Calculated properties

According to r²SCAN, SnSb3(PO4)4 (Pm) (remark: has imaginary modes) has a maximum imaginary frequency in the phonon spectrum (given as negative) of -37 cm⁻¹.
According to r2SCAN+rVV10, Tl2HfSe3 (P21/m) has a first moment of the normalized thallium partial phonon density of states of 45 cm⁻¹, a first moment of the normalized hafnium partial phonon density of states of 103 cm⁻¹ and a first moment of the normalized selenium partial phonon density of states of 136 cm⁻¹.
According to r²SCAN, K2Ag2GeS4 (Fddd) has a r.m.s. amplitude of vibration of germanium parallel to the a axis at 298 K of 0.112 Å, a u_rms(Ge) along b at 298 K of 0.118 Å, a root mean square atomic displacement (Ge, ∥ c, 298 K) of 0.119 Å, a r.m.s. amplitude of vibration of sulfur parallel to the a axis at 298 K of 0.135 Å, a u_rms(S) along b at 298 K of 0.137 Å and a root mean square atomic displacement (S, ∥ c, 298 K) of 0.144 Å.
At the r²SCAN level, langasite-type La3Ga5ZrO14 (temp. 600 K) shows a phonon frequency below which 50% of the heat is carried of 62 cm⁻¹ and a phonon frequency below which 90% of the heat is carried of 373 cm⁻¹.
According to HSE06+SOC, electrons in α-Zn3(PO4)2 has a maximum power factor divided by relaxation time at room temperature of 2.8 ×10¹⁰ W/(m K² s), a maximum power factor divided by relaxation time at 600 K of 7.9 ×10¹⁰ W/(m K² s) and a maximum power factor divided by relaxation time at 900 K of 14 ×10¹⁰ W/(m K² s).
At the r2SCAN+rVV10 and HSE06 level, KGdGeS4 (P21) shows an elastic constant C44 of 10.0 GPa, an elastic constant C55 of 15.1 GPa, an elastic constant C66 of 17.5 GPa, an elastic constant C15 of -9.6 GPa, an elastic constant C25 of 0.2 GPa and an elastic constant C35 of 0.6 GPa.
At the HSE06+SOC level, holes in Be2SnGeP4 (I-4) shows a maximum power factor divided by relaxation time at room temperature of 11 ×10¹⁰ W/(m K² s), a maximum power factor divided by relaxation time at 600 K of 36 ×10¹⁰ W/(m K² s) and a maximum power factor divided by relaxation time at 900 K of 70 ×10¹⁰ W/(m K² s).
According to r2SCAN and r2SCAN+rVV10, Ca2CdAs2 (Cmc21) (remark: signs depend on the cell's orientation) has an electro-optic tensor element r33 of 2.97 pm/V, an electro-optic tensor element r51 of -0.83 pm/V, an electro-optic tensor element r23 of 0.71 pm/V, an electro-optic tensor element r13 of 0.55 pm/V and an electro-optic tensor element r42 of 0.01 pm/V.
At the r2SCAN+rVV10 level, CrPSe3S (C2/m) (temp. 600 K) shows a lattice thermal conductivity κL of an individual 100 nm crystallite along the a axis of 2.8 W/mK, a single-grain lattice thermal conductivity κl (b axis, 100 nm grain) of 1.8 W/mK and an intragranular κ_lat along the c axis (grain size 100 nm) of 0.47 W/mK.
At the r2SCAN+SOC level, holes in alpha-Zr2O(PO4)2 (C2/m) shows a S (600 K, doping 1e+18 cm⁻³) of 782 μV K⁻¹, a S (600 K, doping 1e+19 cm⁻³) of 584 μV K⁻¹, a S (600 K, doping 1e+20 cm⁻³) of 386 μV K⁻¹ and a S (600 K, doping 1e+21 cm⁻³) of 192 μV K⁻¹.
According to r2SCAN+SOC, holes in CaSc2TiO6 (R3) has a S (900 K, doping 1e+18 cm⁻³) of 868 μV K⁻¹, a S (900 K, doping 1e+19 cm⁻³) of 670 μV K⁻¹, a S (900 K, doping 1e+20 cm⁻³) of 472 μV K⁻¹ and a S (900 K, doping 1e+21 cm⁻³) of 275 μV K⁻¹.
According to r²SCAN, HfZrO4 (P21) has a max. thickness-shear k² of 2.2 %, a maximum effective transverse piezoelectric coefficient e31,f of 1.51 C/m2 and a largest piezoelectric energy harvesting (PEH) figure of merit of 10.2 GPa.
According to r²SCAN, ZnMoO4 (C2/m) (remark: has imaginary modes) has a maximum imaginary frequency in the phonon spectrum (given as negative) of -40 cm⁻¹, a phonon cutoff frequency of 1013 cm⁻¹ and a highest LO phonon frequency at Γ of 1012 cm⁻¹.
According to r2SCAN+U, Mg2InMoO6 (P1) (at 600 K) has a median mean free path of heat carriers of 20 nm, a median heat-carrier speed of 3.6 km s⁻¹ and a median phonon lifetime (heat-carrying modes) of 4.8 ps.
According to r²SCAN, NaNd2OsO6 (P21/c) (temp. 300 K) has a frequency below which phonons contribute 50% of κL in 100 nm grains of 58 cm⁻¹ and a frequency below which phonons contribute 90% of κL in 100 nm grains of 168 cm⁻¹.
According to r²SCAN, Mn5Ge2 (Ibam) (temp. 600 K) has a phonon frequency below which 50% of the heat is carried of 67 cm⁻¹ and a phonon frequency below which 90% of the heat is carried of 184 cm⁻¹.